r2SCAN run on Co2FeAl in Fm-3m, Ag substituting for Co, 12.5% Ag finished: electronic DOS in a window of about ±0.4 eV centered on the Fermi energy = 0.264 states/eV per atom, cell spin magnetic moment = 21.78 μB, highest spin magnetic moment among all atomic sites = 3.080 μB
r2SCAN+SOC run on AlInScY in P4mm finished: electronic DOS in a window of about ±0.4 eV centered on the Fermi energy = 0.562 states/eV per atom
PBEsol run on Co₅Ti₃B₂ in P4/mbm finished: electronic DOS in a window of about ±0.4 eV centered on the Fermi energy = 0.672 states/eV per atom
r2SCAN+SOC run on TiHfSi in P31m, Sc_Ti center, 1 in 9 finished: electronic DOS in a window of about ±0.4 eV centered on the Fermi energy = 0.643 states/eV per atom